Formula & Case & Theory & Remark & Result \\
\hline
α-GaN & pair made of tin replacing gallium and a nitrogen monovacancy, defect charge of 0 & r²SCAN & such values missed their lab check, which had only other elements & initial-state Ga 2p binding-energy shift from the perfect crystal (one atom 2.2 Å from the defect's centre) 0.38 eV; initial-state Ga 2p binding-energy shift from the perfect crystal (mean over 2 atoms 2.4 Å from the defect's centre) 0.11 eV; initial-state Ga 2p binding-energy shift from the perfect crystal (one atom 3.1 Å from the defect's centre) 0.06 eV; initial-state Ga 2p binding-energy shift from the perfect crystal (mean over 2 atoms 3.4 Å from the defect's centre) 0.04 eV; initial-state Ga 2p binding-energy shift from the perfect crystal (one atom 3.9 Å from the defect's centre) 0.05 eV; initial-state Ga 2p binding-energy shift from the perfect crystal (one atom 4.1 Å from the defect's centre) 0.13 eV \\
monoclinic Ga2O3 & carbon replacing oxygen, charge state 0, at the O site coordinated by 3 Ga at 1.84–1.94 Å & r²SCAN & such values missed their lab check, which had only other elements & initial-state Ga 2p binding-energy shift from the perfect crystal (mean over 2 atoms 1.9 Å from the defect's centre) -0.29 eV; initial-state Ga 2p binding-energy shift from the perfect crystal (one atom 2.0 Å from the defect's centre) -0.24 eV; initial-state Ga 2p binding-energy shift from the perfect crystal (mean over 2 atoms 2.9 Å from the defect's centre) 0.43 eV; initial-state Ga 2p binding-energy shift from the perfect crystal (one atom 3.1 Å from the defect's centre) 0.33 eV \\